According to DFT (r2SCAN), Hf2MoFe3 (R-3m) has a density of states at the Fermi level with spin-orbit coupling of 0.69 per eV per atom.
According to DFT (r2SCAN), NbVCAs (No. 164) has an E_f of -0.66 eV atom⁻¹.
At the DFT (r2SCAN) level, Ba₂Pd₃As (No. 25) shows a colour parameter L* of 73, an a* of 0.00, a b* value of 1 and a C*ab of 1.
At the r2SCAN+rVV10 level, Bi₁₁Sb (No. 8) shows a single-crystal elastic constant C44 of 16.9 GPa, a single-crystal elastic constant C55 of 16.9 GPa, a single-crystal elastic constant C66 of 25.7 GPa, a single-crystal elastic constant C15 of -10.1 GPa, a single-crystal elastic constant C25 of 10.5 GPa and a single-crystal elastic constant C35 of 0.0 GPa.
At the DFT (r2SCAN) level, Ba₂AuAl₄Si₃ (No. 115) shows a PDOS(EF) of barium 5d orbitals per eV per atom of Ba of 0.32, a PDOS(EF) of gold 5d orbitals per eV per atom of Au of 0.060, a PDOS(EF) of aluminum 3p orbitals per eV per atom of Al of 0.23 and a PDOS(EF) of silicon 3p orbitals per eV per atom of Si of 0.13.
At the DFT (r2SCAN) level, Nd₂Ni₁₂As₇ (No. 174) shows a Drude plasma energy ħΩ_p of 2.06 eV, a root mean square (RMS) electron velocity on the Fermi surface of 2.27 ×10⁵ m/s, a bulk resistivity × electron mean free path of 28.8 ×10⁻¹⁶ Ω m², a minimum plasma frequency of 1.42 eV, a largest principal plasma frequency of 2.94 eV and a resistivity scaling figure of merit ρλ for the best axis of 14.9 ×10⁻¹⁶ Ω m².
At the DFT (r2SCAN) level, Y₅AgZn₂ (No. 140) shows a real part of the dielectric function at 633 nm of -9.2 and an absorptive part ε2 of the complex permittivity for 633 nm light of 11.
At the r2SCAN+rVV10 level, C₁₂H₁₂Cu₂N₂O₁₀ (No. 2) shows a m*_DOS (electrons) of 25 m_0, an effective DOS Nc (T = 300 K) of 3.1e+21 per cm³, an energy separation to the next conduction band of the same spin of 0.43 eV, an effective hole mass of 1.4 m_0, a DOS effective mass m*_DOS (holes) of 2.3 m_0 and a 300 K effective density of valence-band states NV of 8.9e+19 per cm³.
At the DFT (r2SCAN) level, Sr₂Ni₂GeN (No. 71) shows a worst-axis resistivity scaling figure of merit ρ0 × λ of 94.6 ×10⁻¹⁶ Ω m² and a charge-current spin polarization Pj of 21 %.
At the r2SCAN+rVV10 level, C26H37ClO6SSi (P1) shows a hull distance of 223 meV atom⁻¹, an atomization energy per atom of 4.58 eV atom⁻¹ and a density of 1.37 g cm⁻³.
At the DFT (r2SCAN) level, CaRhSi₂ (No. 62) shows a colour parameter L* of 79, an a* of -2, a b* value of 13 and a C*ab of 13.
According to r2SCAN+rVV10, YBi5 (Cmmm) has a real part of the dielectric function at 633 nm of -19 and an absorptive part ε2 of the complex permittivity for 633 nm light of 26.
At the r2SCAN+rVV10 level, Fr2AgSbI6 (Fm-3m) shows a mean Bader basin volume V_Bader of Fr of 46.5 Å^3, a mean Bader basin volume V_Bader of Ag of 19.9 Å^3, a mean Bader basin volume V_Bader of Sb of 22.8 Å^3 and a mean Bader basin volume V_Bader of I of 48.2 Å^3.
According to DFT (r2SCAN), VWCr (No. 107) has a real part of the dielectric function at 633 nm of 3.6 and an absorptive part ε2 of the complex permittivity for 633 nm light of 28.
According to DFT (r2SCAN), Ti₄AuC₂S (No. 187) has an interband part of Im ε(ω) at a photon energy of 0.5 eV of 51, an interband part of Im ε(ω) at a photon energy of 0.75 eV of 55, an interband part of Im ε(ω) at a photon energy of 1 eV of 51, an interband part of Im ε(ω) at a photon energy of 1.25 eV of 35, an interband part of Im ε(ω) at a photon energy of 1.5 eV of 22 and an interband part of Im ε(ω) at a photon energy of 2 eV of 14.
According to DFT (r2SCAN), MnRhSi (No. 46) has a PDOS(EF) of manganese 3d orbitals per eV per atom of Mn of 0.28, a PDOS(EF) of rhodium 4d orbitals per eV per atom of Rh of 0.30 and a PDOS(EF) of silicon 3p orbitals per eV per atom of Si of 0.17.
According to DFT (r2SCAN), Ni₃Pt₇Cu₂ (No. 69) has a net μ_spin (SOC) of 4.12 μB per formula unit.
At the DFT (r2SCAN) level, La₆MgZn (No. 139) shows an E_f of -0.11 eV atom⁻¹.
At the r2SCAN+rVV10 level, Tl₅LaSe₄ (No. 12) shows a ΔE(VB1–VB2) of 0.35 eV.
At the DFT (r2SCAN) level, YMn₆Sn₄Ge₂ (No. 191) shows a single-crystal elastic constant C11 of 127 GPa, a single-crystal elastic constant C12 of 16.3 GPa, a single-crystal elastic constant C13 of 33.8 GPa, a single-crystal elastic constant C33 of 188 GPa and a single-crystal elastic constant C44 of 53.3 GPa.
At the DFT (r2SCAN) level, Fr₃RbTe₂O₈ (No. 164) shows an E_f of -1.50 eV atom⁻¹.
At the r2SCAN+rVV10 level, Y3RuBi (P21/m) shows an occupation n_6p per Bi atom of 3.9 and a barycentre of the filled part of the Bi 6p band referenced to the Fermi energy of -2.76 eV.
At the DFT (r2SCAN) level, Ti₉GaAl₂ (No. 123) shows a mean Bader basin volume V_Bader of Ti of 14.4 Å^3, a mean Bader basin volume V_Bader of Ga of 23.0 Å^3 and a mean Bader basin volume V_Bader of Al of 22.3 Å^3.
At the r2SCAN+U shifted to the HSE06 gap level, CaCo(AsO₄)(OH) (No. 19) shows a n (E ∥ a, λ = 589 nm) of 1.83, a refractive index n along [010] at λ = 589 nm of 1.80 and a refractive index along the c axis at 589 nm of 1.83. Experiment gives it a refractive index of 1.802 (at 589 nm, greatest principal value).